Simulation summary

[HSE] α-quartz SiO2 (P3221), v_Si–v_O center, charge -1, spin 1/2, about C1 symmetry, nucleus: O with 1 Si at 1.59 Å, with the most spin: ¹⁷O HFC principal value Aii (lowest in magnitude) = 11.2 MHz, ¹⁷O principal hyperfine coupling constant (middle by magnitude) = 13.4 MHz, oxygen-17 hyperfine interaction tensor eigenvalue farthest from zero = -215 MHz, core contribution to the ¹⁷O Fermi contact term = 63.8 MHz
[r²SCAN+rVV10] CoCp(CO)2 adsorbed on bare Si0.5Ge0.5(100), with buckled dimers (p(2×2)), coverage 0.82 per nm², intact (remark: this method missed its lab check; partly dissociated, with a bond stretched by over 18%; one random arrangement of the alloy): adsorption energy, defined as E(adsorbate/surface) − E(surface) − E(free adsorbate) = -1.59 eV
[HSE06 on r²SCAN geometries] underdense amorphous InGaZnO4 of density 5.53 g/cm³, O atom (bonded to 2 In and 1 Zn at 1.97 to 2.09 Å), defect-free, quenched sample 7 (remark: such values missed their lab check; a learned potential made the glass): ¹⁷O quadrupolar coupling constant C_Q = 5.24 MHz
[ωB97X-D3(BJ)] the reactant complex of the gas-phase abstraction Ru(CH2CHCHCH2)(PhEt) + CH3 → Ru(cyclo[C(CH2CH2)CHCHCHCHCH])(CH2CHCHCH2) + CH4, doublet; PhEt: ethylbenzene: distance between the C and H atoms whose bond is broken in the reaction = 1.10 Å, C–H Mayer BO (bond cleaved in the reaction) = 0.97, d(C–H) for the bond formed by the reaction = 3.43 Å, C–H Mayer BO (bond made in the reaction) = 0.00
[binary-encounter-Bethe (BEB) theory on Hartree-Fock orbitals with an ωB97M-V threshold] gaseous ReS, name: rhenium monosulfide (remark: not checked against measurements; Hartree-Fock's electronic state may differ from DFT's; a ground state's spin is unsure): electron-impact TICS at 10 eV = 0.588 Å², electron-impact TICS at 12 eV = 1.64 Å², electron-impact TICS at 15 eV = 3.41 Å², electron-impact TICS at 20 eV = 5.80 Å², electron-impact TICS at 30 eV = 8.39 Å², electron-impact TICS at 50 eV = 9.85 Å²
[transition-state theory on optB88-vdW//r²SCAN+rVV10] amorphous Si3N4 with 4.3 NH2 and 4.3 NH per nm², reaction Mo(CO)6 → MoC6O6(NH2)* (in which the surface's Si-N bond parts, with what it took from the surface in brackets) at a full inhibitor layer of benzotriazole (bound by benzotriazole + NH2* → C6H4N3* + NH3; 3.4 per nm²), less one molecule per cell,, 1.16 nm² cell, gas at 10 Pa (remark: not checked against measurements; from a constrained structure, not a true saddle; its edge-sharing tetrahedra may be unusually reactive; one patch of a glass that a learned potential made; the final products' energy is unknown; the slab has a lower form; with estimated vibrations): base-10 logarithm of the per-site net rate in s⁻¹ at 150 °C, assuming no competing reactions = -34.6, base-10 logarithm of the per-site net rate in s⁻¹ at 250 °C, assuming no competing reactions = -28.0, base-10 logarithm of the per-site net rate in s⁻¹ at 350 °C, assuming no competing reactions = -23.6
[PBEsol on r²SCAN geometries] Ru (Fm-3m), Sc_Ru at the (111) CTB (remark: not checked against measurements; the reference site may not be converged): segregation energy at the site closest to the fault plane (negative = bound) = 0.193 eV, segregation energy at the lowest-energy site near the fault (negative = bound) = -0.119 eV
[r²SCAN] interstitial N at the coincidence interface of Si-terminated CoSi2(111) with Ti(0001), one solute atom per 0.86 nm², matched at 7:12 surface cells, rotated by 10.9°, Ti strained by -2.2% and -2.2% (remark: this method missed its lab check; an idealized interface, with no sites tried inside the Ti; the partner has distorted; the fracture surfaces are metastable; the host has moments that may be an artifact; the interface was relaxed in a higher electronic state; the conductor would break within itself first): change in ideal work of separation per segregant atom, Rice-Wang thermodynamic model, segregant on the CoSi2 fracture surface (negative if embrittling) = 4.55 eV, change in work of separation per unit area, solute on the CoSi2 fracture surface = 0.85 J m-2
[rev-vdW-DF2] Si-terminated fluorite CoSi2(111) / one sheet of h-BN / Si-terminated fluorite CoSi2(111) junction, listed from the bottom up, matched at 4:9:4 surface cells, close-packed rows parallel, the two leads twinned, taking the sheet's zigzag rows (remark: the same calculation in r2SCAN missed its lab check; an idealized interface): work of adhesion (between the h-BN and the upper CoSi2) = 0.34 J/m²
[LC-ωPBE-D3(BJ)/SMD//B3LYP-D4] hydrolysis of the Si–N bond in the silicon nitride cluster model Si(NH2)2F-NHSiH3 by water in aqueous solution, 3 further explicit waters, in pure water, associative path (remark: this method missed its lab check; the vibrations don't confirm a saddle): ΔG(TS5, Si-N breaking) at 25 °C relative to separated reactants = 22.1 kJ mol⁻¹
[optB88-vdW//r²SCAN+rVV10] bare Cu(111), reaction Hf(NEtMe)4 → C12H31HfN4* + H* (by C-H scission; Hf(NEtMe)4 = tetrakis(ethylmethylamido)hafnium) at a full inhibitor layer of ethanol (bound by EtOH → C2H5O* + ½ H2; 4.7 per nm²), less one molecule per cell,, 1.48 nm² cell (remark: not checked against measurements; a product has no bond to the surface, and might desorb): ΔE_rxn (separated reactants → adsorbed products) = -0.08 eV
[harmonic transition-state theory on optB88-vdW//rev-vdW-DF2] reaction RuCp2* → Ru(cyclo[CCHCHCHCH])(Cp)* + H* on Al-terminated RuAl(100) precovered with 5.0 C2H5 per nm², 1.61 nm² cell (remark: the same calculation in rev-vdW-DF2 missed its lab check on clean surfaces' barriers; may be too fast, as any rise to the separated fragments isn't counted): log10 of the forward rate constant in s⁻¹ at 200 °C = -8.9, log10 of the forward rate constant in s⁻¹ at 300 °C = -5.3, log10 of the forward rate constant in s⁻¹ at 400 °C = -2.7, log10 γ (reaction probability per gas-phase collision with the surface, no blocking by the layer, 300 °C) = -16.3